compound  symmetry  case  method  remark  result  lab value
Cu2Co2Cl6IBr  #1  -  PBEsol  doubtful  average volume per atom 26 A^3/atom  -
Sm2CrMoO8  #119  -  MACE-MPA-0 (machine-learned potential)  -  average volume per atom 15 A^3/atom  -
BaNiSnGe2  #107  -  PBEsol  -  C33 119.7 GPa; C44 45.82 GPa; Poisson's ratio (Voigt–Reuss–Hill average) 0.268; polycrystalline longitudinal sound velocity 4.257 km/s; transverse elastic wave velocity in the polycrystal 2.397 km/s; θ_D from the mean sound velocity 286.0 K  -
chalcopyrite MgGeSb2  -  -  HSE06  -  density 4.515 g/cm^3; mean nearest-neighbour (NN) spacing 2.692 Å; a-axis length 6.418 Å; unit-cell edge length c 12.16 Å; mean Sb–neighbor distance (4 nearest neighbors) 2.733 Å  -
4Ha-TaSe2  -  point defect Cd_{Ta} (site 3 of 3), 1/12 substitution  HSE06+D3(BJ)  -  substitutional energy 3.5 eV  -
BaCaMg  #12  point defect La_{Ca}, 1/12 substitution  TM  -  density of states within about 0.4 eV of the Fermi energy 1.290 states/eV per atom  -
Ga5BAs6  #1  point defect S_{As} (site 5 of 6), 1/24 substitution  r²SCAN+SOC  doubtful: it includes the strain energy of another functional's geometry  substitutional energy 0.0 eV  -
HfNbMn2  Fm-3m  (110) surface, 6.5 Å film  PBEsol  -  mean nearest-neighbour (NN) spacing 2.607 Å; film thickness measured between the outermost atomic centers 4.635 Å; min. internuclear distance 2.549 Å  -
(010)-oriented Y2ScN3 surface  #71  t_film = 4.8 Å  PBEsol  -  surface energy per unit area 1.1 J/m2  -
NaIrS2  R-3m  neutral Na vacancy, 28-atom cell, from the pure elements  PBEsol  -  formation energy E_f 1.8 eV  -
In7P2As2Sb3  #1  -  PBEsol  -  a-axis length 4.383 Å; unit cell dimension b 9.806 Å; unit-cell edge length c 10.77 Å  -
(11-20)-oriented TiVMo2N4 surface  #156  t_film = 7.0 Å  HSE06  -  density of states within about 0.2 eV of the Fermi energy 0.256 states/eV per atom  -
Mg5Rh6Te  #65  -  r²SCAN  -  a-axis length 4.402 Å; unit cell dimension b 13.18 Å; unit-cell edge length c 6.200 Å; density 8.004 g/cm^3; mean nearest-neighbour (NN) spacing 2.656 Å; min. internuclear distance 2.639 Å  -
Bi4Sb2SeTe8  #8  -  r²SCAN+D3(BJ)  -  directional harmonic mean hole mass ⟨1/m_h*⟩⁻¹ 0.228 m_0  -
(100)-oriented BaIrCu surface  #12  t_film = 21.2 Å  rVV10  -  density of states within about 0.2 eV of the Fermi energy 0.399 states/eV per atom  -
MgY5Sc4  P4/mmm  (110) surface, 7.3 Å film  MACE-MPA-0 (machine-learned potential)  -  surface energy per unit area 0.9 J/m2  -
Ba5Al5Sn  #187  point defect Hg_{Al} (4-fold site), 1/20 substitution  r²SCAN  -  substitutional energy -0.2 eV  -
Ti3Sn  #221  point defect Al_{Sn}, 1/8 substitution  r²SCAN  -  substitutional energy 0.2 eV  -
HfTiBi  Pnma  (100) surface, 10.9 Å film  HSE06  -  theoretical bandgap energy 0.0 eV  -
BaPt2Al2  #129  point defect Al_{Pt}⁰ (5-fold site), 30-atom supercell, elemental reference states  PBEsol  -  formation energy E_f 1.9 eV  -
(11-20)-oriented Zn3S2Te surface  #156  t_film = 7.9 Å  HSE06  -  mean nearest-neighbour (NN) spacing 2.346 Å; film thickness measured between the outermost atomic centers 7.068 Å; min. internuclear distance 2.269 Å  -
NaNbO3  Pmc21  neutral O vacancy (site 2 of 4), 40-atom cell  r²SCAN  doubtful  total spin moment m_s of the cell 0.221 μB; largest local spin magnetic moment μ_spin 0.021 μB  -
Ga4NP2As  #115  -  r²SCAN  -  a-axis length 3.744 Å; unit-cell edge length c 10.41 Å  -
BaOsCoO6  P312  -  PBEsol  -  bulk modulus B_0 102 GPa  -
(010)-oriented TiIrO4 surface  #31  t_film = 9.1 Å  HSE06  -  density of states within about 0.2 eV of the Fermi energy 0.275 states/eV per atom  -
Ga2Al3P5  R3m  (11-20) surface, 5.8 Å film  HSEsol  -  theoretical smallest valence-to-conduction band gap at the same k-point 1.129 eV  -
Na3Sr2CaSb2Bi  #38  point defect V_{Na}⁰ (site 2 of 2), 36-site supercell  HSE06  doubtful  total spin moment m_s of the cell 0.001 μB; largest local spin magnetic moment μ_spin 0.121 μB  -
zinc-blende CdS  #216  point defect Hf_{Cd}, 1/16 substitution  HSE06  doubtful: the moment doesn't fit the electron count, so bands are partly filled on this k-mesh  theoretical maximum bandgap in the neighbourhood of the Fermi energy 2.201 eV; theoretical energy of the lowest unoccupied state relative to the highest occupied state 0.000 eV; total spin moment m_s of the cell 1.75 μB; largest local spin magnetic moment μ_spin 0.866 μB  undoped CdS (sphalerite, F-43m): band gap = 2.42 eV (298 K)
Cd5Hg2Se7  P1  neutral Hg-on-Cd antisite (site 3 of 5), 28-atom cell, from the pure elements  r²SCAN  -  formation energy E_f 1.0 eV  -
Ag2SbAsSe2  #31  -  LDA  doubtful: it includes the strain energy of another functional's geometry  energy relative to the composition-weighted average of AgSbSe and AgAsSe in their Pnma forms -3.458 meV/atom  -
Cd4ZnSeTe4  #8  point defect V_{Cd}⁰ (site 3 of 4), 30-site supercell  r²SCAN  -  avg. 1NN radial relaxation around the defect (+ outward, − inward) -0.250 Å; displacement d_max of the most displaced host atom 0.306 Å  -
Pd6TeS5  R32  -  HSE06  -  average volume per atom 17 A^3/atom  -